compound  system  method  remark  result
the aqueous oxidation of the Si-Si bond of SiF2-Si on an edge of a ten-atom cage cut from silicon and capped with H, as on a (100) face (a cluster model of silicon) by H2O2 with NH3  3 further explicit waters, etchant at 1 mol/L, its parts already together, multistep oxidation  ωB97M-V/SMD//B3LYP-D4  this method missed its lab check  electronic energy ΔE of the prereaction complex referenced to the free reactants -32.7 kJ mol⁻¹; electronic energy ΔE of transition state 1 (2 hydrogen transfers and Si–O bond formation) referenced to the free reactants -28.5 kJ mol⁻¹; relative electronic energy of the adduct intermediate (separated reactants set to zero) -90.8 kJ mol⁻¹; electronic energy of the second transition state relative to the separated reactants (Si-O forms, Si-Si breaks and O-O breaks) -62.9 kJ/mol; electronic energy of the exit-channel complex relative to the separated-reactant asymptote -620.0 kJ mol⁻¹
breaking of the Ge-Si bond in a cluster model of SiGe, Ge(SiH₃)(OH)₂-SiH₃, on reaction with HF in the aqueous phase  1 M etchant, no further explicit water, direct path not via an adduct  ωB97M-V/SMD//B3LYP-D4  this method missed its lab check  electronic energy ΔE of the prereaction complex referenced to the free reactants -38.2 kJ mol⁻¹; ΔE_elec of the TS relative to the reactant asymptote, Ge-F forms, Ge-Si breaks, one H transfers 148.4 kJ mol⁻¹; electronic energy of the exit-channel complex relative to the separated-reactant asymptote -78.1 kJ mol⁻¹
reaction in which H₂SO₅ oxidizes the Si-Si bond of the silicon model cluster Si(SiH₃)₂F-SiH₃ in water  3 more explicit waters, c(etchant) = 1 mol/L, etchant preassembled, oxidation in multiple steps  ωB97M-V/SMD//B3LYP-D4  this method missed its lab check  electronic energy ΔE of the prereaction complex referenced to the free reactants -30.3 kJ mol⁻¹; relative electronic energy of the adduct intermediate (separated reactants set to zero) 22.7 kJ mol⁻¹; TS2 electronic energy relative to the reactant asymptote, concerted Si-O formation, Si-Si and O-O cleavage with H transfer 46.6 kJ mol⁻¹; electronic energy of the exit-channel complex relative to the separated-reactant asymptote -564.5 kJ mol⁻¹
breaking of the In-N bond in a cluster model of InN, In(OH)F(H₂O)-NHIn(OH)₂(H₂O), on reaction with H₃PO₄ in the aqueous phase  explicit solvation by 3 further H2O, 1 mol dm⁻³ etchant, mechanism in which the metal first coordinates the new ligand  ωB97M-V/SMD//B3LYP-D4  this method missed its lab check; includes the metal's uptake of water; the metal may hold too few waters; forms with a further bridge, which can be much lower, were left out  electronic energy ΔE of the prereaction complex referenced to the free reactants -167.8 kJ mol⁻¹; ΔE_elec of TS1 (In-O formation) vs. separated reactants -158.4 kJ mol⁻¹; INT electronic energy vs. separated reactants (non-water ligand added to metal, target bond unbroken) -189.7 kJ mol⁻¹; relative electronic energy of transition state 2 (In-N scission and H transfer, separated reactants as zero) -124.3 kJ mol⁻¹; electronic energy of the exit-channel complex relative to the separated-reactant asymptote -199.6 kJ mol⁻¹
the aqueous cleavage of the Hf-N bond of HfF3-NHHf(OH)3 (a cluster model of the oxidised surface of a nitride of Hf) by acid hydrolysis with H3O⁺  3 further explicit waters, etchant at 1 mol/L, hydrolysis  ωB97M-V/SMD//B3LYP-D4  this method missed its lab check; includes the metal's uptake of water; the metal may hold too few waters; forms with a further bridge, which can be much lower, were left out  electronic energy ΔE of the prereaction complex referenced to the free reactants -302.9 kJ mol⁻¹; ZPE-uncorrected electronic energy of the Hf–N scission saddle point relative to the separated-reactant limit -224.6 kJ mol⁻¹; electronic energy of the exit-channel complex relative to the separated-reactant asymptote -338.5 kJ mol⁻¹
Si(SiH₃)₂(OH)-H + HF₂⁻ + NH₄⁺ (aq), Si-H bond cleavage (Si cluster)  microsolvated by 3 additional H2O, c(preassociated etchant) = 1 mol/L, associative path  ωB97M-V/SMD//B3LYP-D4  this method missed its lab check  electronic energy ΔE of the prereaction complex referenced to the free reactants -36.9 kJ mol⁻¹; electronic energy ΔE of transition state 1 (2 hydrogen transfers and Si–F bond formation) referenced to the free reactants 2.5 kJ mol⁻¹; relative electronic energy of the adduct intermediate (separated reactants set to zero) -20.2 kJ mol⁻¹; ΔE_el(TS2, Si–H cleavage + H transfer) vs. separated reactants 13.3 kJ mol⁻¹; electronic energy of the exit-channel complex relative to the separated-reactant asymptote -98.2 kJ mol⁻¹
Al–P bond oxidation in AlCl₂(H₂O)-PH₂ (AlP cluster model) by aqueous H₂O₂  3 additional explicit water molecules, 1 M etchant, stepwise oxidation  ωB97M-V/SMD//B3LYP-D4  this method missed its lab check; includes the metal's uptake of water; the metal may hold too few waters  electronic energy ΔE of the prereaction complex referenced to the free reactants -69.9 kJ mol⁻¹; electronic energy of the first transition state relative to the separated reactants (3 H transfers) -25.9 kJ/mol; electronic energy of the first intermediate relative to the separated reactants (with the bond whole and no new group other than water on the metal) -124.8 kJ/mol; TS2 electronic energy referenced to the free reactants (Al-O bond-forming step) -92.5 kJ mol⁻¹; electronic energy of the second intermediate (bond intact, new non-water ligand on the metal) relative to separated reactants -110.1 kJ mol⁻¹; E(TS3) − E(separated reactants) for the step with 2 H transfers -78.8 kJ mol⁻¹
the aqueous oxidation of the Si-Si bond of SiF3-SiH3 (a cluster model of silicon) by peracetic acid with HF  3 further explicit waters, etchant at 1 mol/L, its parts already together, multistep oxidation  ωB97M-V/SMD//B3LYP-D4  this method missed its lab check  electronic energy ΔE of the prereaction complex referenced to the free reactants -27.2 kJ mol⁻¹; electronic energy ΔE of transition state 1 (3 hydrogen transfers and Si–O bond formation) referenced to the free reactants -13.8 kJ mol⁻¹; relative electronic energy of the adduct intermediate (separated reactants set to zero) -33.8 kJ mol⁻¹; electronic energy of the second transition state relative to the separated reactants (Si-O forms, Si-Si breaks and O-O breaks) -5.2 kJ/mol; electronic energy of the exit-channel complex relative to the separated-reactant asymptote -621.8 kJ mol⁻¹
Si-O acid hydrolysis of Si(OH)₃-OSi(NH₂)₃ (SiON cluster model) by H₃O⁺(aq)  3 extra explicit H2O, [etchant] = 1 M, associative pathway  ωB97M-V/SMD//B3LYP-D4  this method missed its lab check  electronic energy ΔE of the prereaction complex referenced to the free reactants -99.2 kJ mol⁻¹; electronic energy ΔE of transition state 1 (2 hydrogen transfers and Si–O bond formation) referenced to the free reactants -30.1 kJ mol⁻¹; relative electronic energy of the adduct intermediate (separated reactants set to zero) -54.4 kJ mol⁻¹; TS2 electronic energy (Si-O bond breaks, vs. free reactants) -5.4 kJ mol⁻¹; electronic energy of the exit-channel complex relative to the separated-reactant asymptote -80.2 kJ mol⁻¹
the aqueous cleavage of the Si-Si bond of SiF3-SiH3 (a cluster model of silicon) by water (helped by H3PO4)  3 further explicit waters, etchant at 1 mol/L, associative path  ωB97M-V/SMD//B3LYP-D4  this method missed its lab check  electronic energy ΔE of the prereaction complex referenced to the free reactants -37.9 kJ mol⁻¹; electronic energy ΔE of transition state 1 (2 hydrogen transfers and Si–O bond formation) referenced to the free reactants -0.4 kJ mol⁻¹; relative electronic energy of the adduct intermediate (separated reactants set to zero) -32.4 kJ mol⁻¹; electronic energy of the second transition state relative to the separated reactants, Si-Si breaks and 2 H transfers 59.9 kJ mol⁻¹; electronic energy of the exit-channel complex relative to the separated-reactant asymptote -143.0 kJ mol⁻¹
Si–Ge oxidation by HO₂⁻(aq) in SiGe modeled as the SiH₂(GeH₃)-GeH₃ cluster  6 additional explicit water molecules, 1 M etchant, stepwise oxidation  ωB97M-V/SMD//B3LYP-D4  this method missed its lab check  electronic energy ΔE of the prereaction complex referenced to the free reactants -29.7 kJ mol⁻¹; ΔE_elec of TS1 (Si-O formation) vs. separated reactants -26.9 kJ mol⁻¹; relative electronic energy of the adduct intermediate (separated reactants set to zero) -38.5 kJ mol⁻¹; ΔE(TS2) relative to separated reactants, Ge-O formation with Si-Ge and O-O cleavage and H transfer 2.1 kJ mol⁻¹; electronic energy of the exit-channel complex relative to the separated-reactant asymptote -477.1 kJ mol⁻¹
Si–N bond-breaking reaction between HF₂⁻ and a cluster mimicking silicon nitride (Si(OH)₃-NH₂) under aqueous conditions  6 extra explicit H2O, [etchant] = 1 M, associative pathway  ωB97M-V/SMD//B3LYP-D4  this method missed its lab check  electronic energy ΔE of the prereaction complex referenced to the free reactants -68.7 kJ mol⁻¹; ΔE_elec of TS1 (Si-F formation) vs. separated reactants -45.7 kJ mol⁻¹; relative electronic energy of the adduct intermediate (separated reactants set to zero) -105.7 kJ mol⁻¹; TS2 electronic energy (Si-N bond breaks, vs. free reactants) -67.8 kJ mol⁻¹; electronic energy of the exit-channel complex relative to the separated-reactant asymptote -115.1 kJ mol⁻¹
the aqueous oxidation of the Si-Ge bond of SiH(GeH3)(OH)-GeH3 (a cluster model of SiGe) by H2SO5  3 further explicit waters, etchant at 1 mol/L, its parts already together, multistep oxidation  ωB97M-V/SMD//B3LYP-D4  this method missed its lab check  electronic energy ΔE of the prereaction complex referenced to the free reactants -44.0 kJ mol⁻¹; ΔE_el(separated reactants → TS1, Si–O formation + H transfer) 15.1 kJ mol⁻¹; electronic energy of adduct IM1 with respect to the separated reactants 2.7 kJ mol⁻¹; electronic energy of TS2 (H transfer) relative to the separated reactants 5.5 kJ mol⁻¹; electronic energy of the second intermediate (adduct) relative to the isolated reactants -4.3 kJ mol⁻¹; electronic energy of the exit-channel complex relative to the separated-reactant asymptote -512.4 kJ mol⁻¹
water-induced Si–Si bond scission in the Si(SiH₃)(OH)₂-SiH₃ cluster model of silicon in aqueous solution  1 extra explicit H2O, pure water, associative mechanism  ωB97M-V/SMD//B3LYP-D4  this method missed its lab check  electronic energy ΔE of the prereaction complex referenced to the free reactants -34.8 kJ mol⁻¹; electronic energy ΔE of transition state 1 (2 hydrogen transfers and Si–O bond formation) referenced to the free reactants 67.3 kJ mol⁻¹; relative electronic energy of the adduct intermediate (separated reactants set to zero) 50.1 kJ mol⁻¹; second-TS electronic energy referenced to the separated reactants, Si-Si breaks and H transfer 73.8 kJ mol⁻¹; electronic energy of the exit-channel complex relative to the separated-reactant asymptote -134.4 kJ mol⁻¹
breaking of the Ti-O bond in a cluster model of TiO₂, Ti(OH)₃-OTi(OH)₃, on reaction with HF in the aqueous phase  1 further explicit water, [etchant] = 1 M, path with the metal binding the incoming group first  ωB97M-V/SMD//B3LYP-D4  this method missed its lab check; includes the metal's uptake of water; the metal may hold too few waters; forms with a further bridge, which can be much lower, were left out  electronic energy ΔE of the prereaction complex referenced to the free reactants -39.0 kJ mol⁻¹; ΔE_el(separated reactants → TS1, Ti–F formation + H transfer) -36.0 kJ mol⁻¹; INT electronic energy vs. separated reactants (non-water ligand added to metal, target bond unbroken) -96.1 kJ mol⁻¹; TS2 electronic energy (Ti-O bond breaks, vs. free reactants) -56.0 kJ mol⁻¹; electronic energy of the exit-channel complex relative to the separated-reactant asymptote -57.6 kJ mol⁻¹
splitting of the silicon–bromine bond of Si(SiH₃)₃–Br (a cluster mimicking silicon etched with a halogen) by OH⁻ in water  4 extra explicit H2O, [etchant] = 1 M, direct route, no adduct  ωB97M-V/SMD//B3LYP-D4  this method missed its lab check  electronic energy ΔE of the prereaction complex referenced to the free reactants -29.9 kJ mol⁻¹; electronic energy of the exit-channel complex relative to the separated-reactant asymptote -156.1 kJ mol⁻¹
H₃PO₄-assisted Si-O hydrolysis step in aqueous etching of SiO₂ (modeled by the SiF₃-OSi(OH)F₂ cluster)  3 extra explicit H2O, [etchant] = 1 M, associative pathway  ωB97M-V/SMD//B3LYP-D4  this method missed its lab check  electronic energy ΔE of the prereaction complex referenced to the free reactants -55.3 kJ mol⁻¹; electronic energy of adduct IM1 with respect to the separated reactants -65.1 kJ mol⁻¹; electronic energy of TS2 (H transfer) relative to the separated reactants -59.2 kJ mol⁻¹; electronic energy of the second intermediate (adduct) relative to the isolated reactants -70.7 kJ mol⁻¹; electronic energy of TS3 (H transfer) relative to the separated reactants -29.4 kJ mol⁻¹; electronic energy of the adduct (third intermediate) referenced to the infinitely separated reactants -31.1 kJ mol⁻¹
the aqueous cleavage of the Si-N bond of Si(NH2)2F-NHSiH3 (a cluster model of silicon nitride) by HF2⁻ with NH4⁺  3 further explicit waters, etchant at 1 mol/L, its parts already together, associative path  ωB97M-V/SMD//B3LYP-D4  this method missed its lab check  electronic energy ΔE of the prereaction complex referenced to the free reactants -48.6 kJ mol⁻¹; ΔE_elec of TS1 (Si-F formation) vs. separated reactants -44.6 kJ mol⁻¹; ΔE‡_elec (separated reactants → TS3, Si–O bond formation) -77.5 kJ mol⁻¹
aqueous oxidation of the Si-H bond of Si(SiH₃)(OH)₂-H (a cluster model of silicon) by H₂O₂ with NH₃  3 more explicit waters, c(etchant) = 1 mol/L, etchant preassembled, oxidation in multiple steps  ωB97M-V/SMD//B3LYP-D4  this method missed its lab check  electronic energy ΔE of the prereaction complex referenced to the free reactants -44.5 kJ mol⁻¹; ΔE_elec of TS1 (Si-O formation) vs. separated reactants -19.2 kJ mol⁻¹; relative electronic energy of the adduct intermediate (separated reactants set to zero) -43.9 kJ mol⁻¹; SCF energy of TS2 relative to the separated reactants, H-O bond making, Si-H and O-O bond rupture with H transfer 13.9 kJ mol⁻¹; electronic energy of the exit-channel complex relative to the separated-reactant asymptote -504.4 kJ mol⁻¹
aqueous-phase Ge–O bond scission by HF + H₃O⁺ in the GeO₂ model cluster Ge(OGeH₃)(OH)₂-OGeH₃  microsolvated by 3 additional H2O, c(preassociated etchant) = 1 mol/L, associative path  ωB97M-V/SMD//B3LYP-D4  this method missed its lab check  electronic energy ΔE of the prereaction complex referenced to the free reactants -61.5 kJ mol⁻¹; ΔE_el(separated reactants → TS1, Ge–F formation + H transfer) -40.6 kJ mol⁻¹; electronic energy of adduct IM1 with respect to the separated reactants -81.1 kJ mol⁻¹; electronic energy of the second intermediate (adduct) relative to the isolated reactants -83.7 kJ mol⁻¹; TS2 electronic energy (Ge-O bond breaks, vs. free reactants) -61.9 kJ mol⁻¹; electronic energy of the exit-channel complex relative to the separated-reactant asymptote -62.1 kJ mol⁻¹
aqueous oxidation of the Si-H bond of Si-H at a corner of a ten-atom cage cut from silicon and capped with H, as on a (111) face (a cluster model of silicon) by H2O2 with NH3  3 more explicit waters, c(etchant) = 1 mol/L, etchant preassembled, oxidation in multiple steps  ωB97M-V/SMD//B3LYP-D4  this method missed its lab check  electronic energy ΔE of the prereaction complex referenced to the free reactants -29.1 kJ mol⁻¹; ΔE_elec of TS1 (Si-O formation) vs. separated reactants -0.9 kJ mol⁻¹; relative electronic energy of the adduct intermediate (separated reactants set to zero) -10.6 kJ mol⁻¹; electronic energy of the exit-channel complex relative to the separated-reactant asymptote -444.7 kJ mol⁻¹
aqueous NbO(OH)₂-ONbO(OH)₂ + F⁻ reaction (Nb–O cleavage, Nb₂O₅ cluster model)  explicit solvation by 3 further H2O, 1 mol dm⁻³ etchant, mechanism in which the metal first coordinates the new ligand  ωB97M-V/SMD//B3LYP-D4  this method missed its lab check; includes the metal's uptake of water; the metal may hold too few waters; forms with a further bridge, which can be much lower, were left out  electronic energy ΔE of the prereaction complex referenced to the free reactants -106.8 kJ mol⁻¹; ΔE_elec of TS1 (Nb-F formation) vs. separated reactants -116.9 kJ mol⁻¹; INT electronic energy vs. separated reactants (non-water ligand added to metal, target bond unbroken) -147.3 kJ mol⁻¹; electronic energy of the exit-channel complex relative to the separated-reactant asymptote -115.9 kJ mol⁻¹
aqueous-phase H₂O₂/HF oxidation of the Si–Si bond in a SiH₂F-SiH₃ cluster representing silicon  1 mol dm⁻³ preassociated etchant, 3 further water molecules treated explicitly, oxidation in one elementary step  ωB97M-V/SMD//B3LYP-D4  this method missed its lab check  electronic energy ΔE of the prereaction complex referenced to the free reactants -24.9 kJ mol⁻¹; electronic energy of the transition state relative to the separated reactants (3 Si-O bonds form, Si-Si breaks, O-O breaks and 4 H transfers) 26.5 kJ/mol; electronic energy of the exit-channel complex relative to the separated-reactant asymptote -589.1 kJ mol⁻¹
aqueous oxidation of the Si-H bond of SiH(GeH₃)₂-H (a SiGe cluster model) by H₂O₂ with HF  3 more explicit waters, c(etchant) = 1 mol/L, etchant preassembled, oxidation in multiple steps  ωB97M-V/SMD//B3LYP-D4  this method missed its lab check  electronic energy ΔE of the prereaction complex referenced to the free reactants -20.7 kJ mol⁻¹; ΔE_el(separated reactants → TS1, Si–O formation + H transfer) 93.8 kJ mol⁻¹; relative electronic energy of the adduct intermediate (separated reactants set to zero) 67.6 kJ mol⁻¹; electronic energy of transition state 2 with respect to the isolated reactants, H-O formation, Si-H cleavage and O-O cleavage 99.8 kJ mol⁻¹; electronic energy of the exit-channel complex relative to the separated-reactant asymptote -443.3 kJ mol⁻¹
Ta–N bond cleavage in TaO(OH)₂-NHTaO(OH)₂ (a cluster model of an oxidized tantalum nitride surface) by HCl in aqueous solution  1 M pre-complexed etchant, +3 explicit H2O, new metal-ligand bond forms first  ωB97M-V/SMD//B3LYP-D4  this method missed its lab check; includes the metal's uptake of water; the metal may hold too few waters; forms with a further bridge, which can be much lower, were left out  electronic energy ΔE of the prereaction complex referenced to the free reactants -201.4 kJ mol⁻¹; ΔE_elec of TS1 (Ta-Cl formation) vs. separated reactants -186.8 kJ mol⁻¹; INT electronic energy vs. separated reactants (non-water ligand added to metal, target bond unbroken) -218.1 kJ mol⁻¹; relative electronic energy of transition state 2 (Ta-N scission and H transfer, separated reactants as zero) -161.7 kJ mol⁻¹; electronic energy of the exit-channel complex relative to the separated-reactant asymptote -252.9 kJ mol⁻¹
Si-O cleavage in Si(CH₂NH₂)(OH)₂-OSiH₃, a model cluster for a low-k film or a monolayer of silane, by HF(aq) accompanied by H₃O⁺  microsolvated by 3 additional H2O, c(preassociated etchant) = 1 mol/L, associative path  ωB97M-V/SMD//B3LYP-D4  this method missed its lab check  electronic energy ΔE of the prereaction complex referenced to the free reactants -125.9 kJ mol⁻¹
Si–N bond-breaking reaction between H₂PO₄⁻ and a cluster mimicking silicon nitride (Si(NHSiH₃)₂(NH₂)-NH₂) under aqueous conditions  3 extra explicit H2O, [etchant] = 1 M, associative pathway  ωB97M-V/SMD//B3LYP-D4  this method missed its lab check  electronic energy ΔE of the prereaction complex referenced to the free reactants -40.9 kJ mol⁻¹; ΔE_elec of TS1 (Si-O formation) vs. separated reactants -33.8 kJ mol⁻¹; electronic energy of adduct IM1 with respect to the separated reactants -97.6 kJ mol⁻¹; electronic energy of the second intermediate (adduct) relative to the isolated reactants -98.9 kJ mol⁻¹; electronic energy of TS2 (H transfer) relative to the separated reactants -79.9 kJ mol⁻¹; electronic energy of the adduct (third intermediate) referenced to the infinitely separated reactants -104.2 kJ mol⁻¹
the aqueous oxidation of the Zn-Te bond of Zn(OH)(H2O)2-TeH (a cluster model of ZnTe) by H2O2  3 further explicit waters, etchant at 1 mol/L, multistep oxidation  ωB97M-V/SMD//B3LYP-D4  this method missed its lab check; includes the metal's uptake of water; the metal may hold too few waters  electronic energy ΔE of the prereaction complex referenced to the free reactants -78.4 kJ mol⁻¹; ΔE_el(separated reactants → TS1, Zn–O formation + H transfer) -38.5 kJ mol⁻¹; INT electronic energy vs. separated reactants (non-water ligand added to metal, target bond unbroken) -74.5 kJ mol⁻¹; electronic energy of the exit-channel complex relative to the separated-reactant asymptote -264.2 kJ mol⁻¹
aqueous cleavage of the Si-C bond of Si(OH)2-CH2 in the ring Si(OH)2CH2(SiH2CH2) (a cluster model of SiC or SiCO) by OH⁻  3 extra explicit H2O, [etchant] = 1 M, associative pathway  ωB97M-V/SMD//B3LYP-D4  this method missed its lab check  electronic energy ΔE of the prereaction complex referenced to the free reactants -80.5 kJ mol⁻¹; ΔE_elec of TS1 (Si-O formation) vs. separated reactants -30.2 kJ mol⁻¹; relative electronic energy of the adduct intermediate (separated reactants set to zero) -56.5 kJ mol⁻¹; relative electronic energy of transition state 2 (Si-C scission and H transfer, separated reactants as zero) -35.2 kJ mol⁻¹; electronic energy of the exit-channel complex relative to the separated-reactant asymptote -239.2 kJ mol⁻¹
Si-Ge bond breaking by H2O in the water-solvated SiH₂(GeH₃)-GeH₃ cluster model of SiGe  direct reaction in pure water with 2 more waters included explicitly, no intermediate adduct  ωB97M-V/SMD//B3LYP-D4  this method missed its lab check  electronic energy ΔE of the prereaction complex referenced to the free reactants -21.0 kJ mol⁻¹; electronic energy of the reaction intermediate (bond broken, new group bound to the centre) relative to the isolated reactants 66.4 kJ mol⁻¹; E_el(TS2, 2 H transfers) − E_el(separated reactants) 75.7 kJ mol⁻¹; electronic energy of the exit-channel complex relative to the separated-reactant asymptote -68.3 kJ mol⁻¹
the aqueous oxidation of the Si-Ge bond of SiH3-GeH3 (a cluster model of SiGe) by ClO⁻  3 further explicit waters, etchant at 1 mol/L, one-step oxidation  ωB97M-V/SMD//B3LYP-D4  this method missed its lab check  electronic energy ΔE of the prereaction complex referenced to the free reactants -21.9 kJ mol⁻¹; electronic energy of the transition state relative to the separated reactants (Si-O forms, Ge-O forms, Si-Ge breaks and O-Cl breaks) -1.5 kJ/mol; electronic energy of the exit-channel complex relative to the separated-reactant asymptote -450.1 kJ mol⁻¹
the aqueous cleavage of the Si-N bond of SiF3-NHSiF3 (a cluster model of silicon nitride) by HF  3 further explicit waters, etchant at 1 mol/L, associative path  ωB97M-V/SMD//B3LYP-D4  this method missed its lab check  electronic energy ΔE of the prereaction complex referenced to the free reactants -31.2 kJ mol⁻¹; electronic energy ΔE of transition state 1 (2 hydrogen transfers and Si–F bond formation) referenced to the free reactants -29.0 kJ mol⁻¹; electronic energy of adduct IM1 with respect to the separated reactants -85.2 kJ mol⁻¹; TS2 electronic energy referenced to the free reactants (Si-O bond-forming step) -49.2 kJ mol⁻¹; electronic energy of the second intermediate (adduct) relative to the isolated reactants -62.5 kJ mol⁻¹; electronic energy of TS3 (H transfer) relative to the separated reactants -63.8 kJ mol⁻¹